First-principles data

Within PBEsol + dilute-defect thermodynamics with r²SCAN vibrations, an Al-on-Re antisite defect in Re₂Al (I4/mmm, no. 139) (remark: not checked against measurements) is found to have a log10 of the equilibrium concentration per lattice site at 400 °C (stoichiometric crystal) of -10.1, a log10 of the equilibrium concentration per lattice site at 400 °C (0.2 at.% excess Al) of -2.7 and a log10 of the equilibrium concentration per lattice site at 400 °C (0.2 at.% excess Re) of -17.6. Within r2SCAN meta-GGA, monoclinic (P21/c) HfO2 with Al on 6.25% of the cation sites and compensating vacancies on 1.56% of the O sites (clamped to the polar phase's (001) plane at -2% biaxial strain, in its own lowest orientation, one quasi-random Hf30Al2O63 cell) (remark: not checked against measurements) is found to have a shortest edge of the pseudocubic cell of 4.910 Å, a middle edge of the pseudocubic cell of 5.139 Å and a longest edge of the pseudocubic cell of 5.346 Å. the aqueous cleavage of the Mo-O bond of MoO2(OH)-OMoO2OH (a cluster model of MoO3) by water (helped by NH3) (3 further explicit waters, etchant at 1 mol/L, hydrolysis) was studied in r²SCAN-D4/SMD//B3LYP-D4 (remark: this method missed its lab check; the metal has fewer neighbors than in many solids, so may react far more easily than its film; the metal may hold too few waters; ωB97M-V's barriers on metals are below measured ones; forms with a further bridge, which can be much lower, were left out), where its Gibbs energy barrier at 25 °C (largest rise from the reactants or any minimum reached first) equals 32.9 kJ/mol and its log10 of the Eyring rate per bond in s⁻¹ (25 °C, 1 mol/L of etchant) equals 7.0. gaseous SnH3(SiH3) (name: trihydrido(silyl)tin) was studied in PBE0-D3(BJ)//ωB97X-D3(BJ) (remark: not checked against measurements; the ion is at best metastable), where its adiabatic electron affinity equals 0.07 eV and its anion vertical detachment energy equals 1.24 eV.